Calculated properties

With DD-PBE0 on HSE06 geometries, we obtain for the H–Nb complex (Hᵢ–Nb_Zr) in m-O₂Zr (charge +1, spin 1/2, about C1 symmetry, nucleus: Zr with 7 O at 2.05 to 2.26 Å, 3.54 Å from the atom with the most spin) (remark: hardly checked against measurements for such a metal; the isotropic part lacks core polarization) a ⁹¹Zr dipolar hyperfine term T (A∥ = a_iso + 2T) of -0.49 MHz.
Calculations on one Ne atom in Ta₂O₅ in non-crystalline form (at one cell's bottleneck, in a ring of 5 Ta and 5 O atoms, centred 1.49 Å from the nearest atom of the undisturbed glass, closest contact Ne to O 2.24 Å) with r2SCAN+rVV10 (remark: a learned potential made the glass; bonds of the glass change; the barrier is only a lower bound for its path; the top is approximate, as no saddle converged) yield a jump length across the barrier of 3.8 Å, a maximum net displacement of a glass atom in the jump over the barrier of 0.8 Å, a diffusion barrier of that individual hop from its less stable site, with coarser settings of 0.09 eV and a barrier height of that single hop above the lower of its two minima, at coarser numerical settings of 1.50 eV.
Calculations on a Ga atom (bonded to 4 O at 1.83 to 1.87 Å) (the 2nd highest in coupling of 3 such) in amorphous gallium-zinc oxide (5:1 Ga:Zn) (defect-free, quenched sample 7) with r2SCAN meta-GGA (remark: such values missed their lab check; a learned potential made the glass) yield a nuclear quadrupole coupling constant C_Q of ⁷¹Ga of -8.7 MHz and an EFG asymmetry parameter η of 0.29.
Calculations on a La substitutional on Al in corundum (Al₂O₃) (net spin 1 μB at charge +1 and 0 μB at charge 0) with HSE06 hybrid DFT (remark: such values missed their lab check) yield an energy released on relaxing charge state +1 from the equilibrium geometry of charge state 0 to its own of 0.91 eV, an electron–phonon coupling strength (Huang–Rhys factor) in charge state +1, from the geometry of charge state 0 of 16, an effective vibrational energy ħΩ of the charge +1 state along the +1/0 configuration coordinate of 44 meV, an energy released on relaxing charge state 0 from the equilibrium geometry of charge state +1 to its own of 1.65 eV, an electron–phonon coupling strength (Huang–Rhys factor) in charge state 0, from the geometry of charge state +1 of 27 and an effective vibrational energy ħΩ of the charge 0 state along the +1/0 configuration coordinate of 55 meV.
Calculations on Mo(CO)6 adsorbed on Si-terminated tetragonal MoSi2(112) precovered with 4.8 I per nm² (1.65 nm² cell) with rev-vdW-DF2 (remark: this method missed its lab check on clean surfaces) yield an E_ads (negative if bound) of -0.37 eV.
With PBEsol ΔSCF on r2SCAN geometries, we obtain for a C atom (bonded to 6 Ti at 2.07 to 2.12 Å; 2.9 Å from the defect's centre; 2.0 Å into the electrode from the electrode's outer plane) at interstitial H (4.0 Å into the electrode from the electrode's outer plane) in a stack of amorphous HfO₂ sandwiched between Ti₃AlC(001) electrodes (remark: atoms' shifts narrowly missed their lab check; one small model of the interface; the stack's own moments are left out) a C 1s CLS vs. the same atom with the defect absent of 0.03 eV, an initial-state contribution to the C 1s core-level shift relative to the same atom without the defect of 0.03 eV and a C 1s ΔBE, final-state part (with defect minus without, same atom) of 0.00 eV.
With r2SCAN on r2SCAN+rVV10 geometries, we obtain for intact adsorbed AlCl3 on bare (1̄11) surface of monoclinic HfO₂ (coverage 0.76 per nm²) an adsorbate-induced VL shift vs. the surface before adsorption of 0.71 eV.
Calculations on 2H-WSe2 (P63/mmc) with V on 12.5% of the W sites (2.0×10²¹ cm⁻³) (bulk layered crystal, periodic array of neutral dopants, at the undoped r2SCAN+rVV10 lattice, no spin-orbit coupling) with TASK on r2SCAN+rVV10 geometries (remark: not checked against measurements) yield a first moment of the minority-spin V d-derived conduction-band level, measured from the VBM of 2.34 eV, a minimum energy of the minority-spin V d band within the conduction band, measured from the valence-band edge of 1.60 eV, an upper edge of the minority-spin vanadium d level in the conduction band above the valence-band maximum of 2.72 eV, an electron filling of the minority-spin vanadium d level within the conduction band of 0.0 % and a minority-spin V d conduction-band level weight on V of 37 %.